Computed values

At the HSE level, a (0001)-cut slab of MgTiO$_3$ (about 9 Å thick, with Si for the outermost Ti) shows a calculated VBM–CBM gap of 5.07 eV.